r2SCAN predicts that tetragonal ordered ScMg₀.₂₅Zn₀.₇₅ (space group #123) has a bulk modulus of 70 GPa. r2SCAN predicts that triclinic LaAg(SeO₄)₂ (space group #2) has a bulk modulus of 58 GPa. r2SCAN gives Heusler ScNi₂In a bulk modulus of 133 GPa. r2SCAN gives rhombohedral LaRhP₂ (space group #166) a bulk modulus of 128 GPa. r2SCAN gives rhombohedral Ca₃Ni₇Ga₂ (space group #166) a bulk modulus of 104 GPa. r2SCAN predicts that orthorhombic ErRhGa (space group #62) has a bulk modulus of 124 GPa. r2SCAN predicts that tetragonal FeNi₄Zn₅ (space group #123) has a bulk modulus of 160 GPa. r2SCAN predicts that tetragonal Zr₅IrZn₄ (space group #123) has a bulk modulus of 127 GPa. r2SCAN gives orthorhombic KCuO₂ (potassium cuprate(III)) (space group #63) a bulk modulus of 41 GPa. r2SCAN predicts that trigonal BaMgAu₂Ga₂ (space group #164) has a bulk modulus of 66 GPa. r2SCAN predicts that tetragonal TaNi₁₂Ge₃ (space group #123) has a bulk modulus of 220 GPa. r2SCAN gives orthorhombic Ga₄Sb₂O₉ (space group #55) a bulk modulus of 108 GPa. r2SCAN gives HfTiAs2 (space group P63mc) a bulk modulus of 129 GPa. r2SCAN predicts that monoclinic Ti(AsO₄)F (space group #15) has a bulk modulus of 65 GPa. r2SCAN predicts that cubic ReO3 (space group Pm-3m) has a bulk modulus of 267 GPa. Measurements on ReO3 (Pm-3m) find a bulk modulus of 200 GPa (isothermal, linear PV fit). r2SCAN predicts that La3Cu4Zn4 (space group Immm) has a bulk modulus of 72 GPa.